DFT results

## IrNiCu2 (No. 99)
SevenNet-l3i5 (machine-learned potential) results
formation energy: 0.11 eV per atom

## Li2ReI6 (No. 162)
DFT (LDA) results
remark: not the ground state; doubtful: it includes the strain energy of another functional's geometry
formation energy: -0.82 eV per atom

## SnGe4C (I-4m2)
DFT (PBEsol) results
formation energy: 0.50 eV per atom

## Sn3TeSeS4, free-standing 2D crystal
DFT (PBEsol) results
formation energy: -0.33 eV per atom